DFT results

transition-state theory on r2SCAN+rVV10 (no better than guessing on published processes) predicts that the initial uptake of tricarbonyl(trimethylenemethane)ruthenium after the inhibitor acetylacetone (enol) (100 Pa; a full layer wherever it stays) on clean (0001) surface of cobalt in comparison with amorphous SiO₂ bearing 4.1 OH per square nanometer (precursor at 10 Pa) (remark: this method missed its lab check on sticking probabilities; first steps on ideal surfaces, not a film's selectivity; one patch of a glass that a learned potential made; the reference surface relaxed to a lower form; the slab has a lower form; this approach missed its lab check on selectivity; uptake on Co(0001) is rough) has an orders of magnitude by which uptake on Co(0001) is faster than on SiO₂ at 150 °C of -12.2.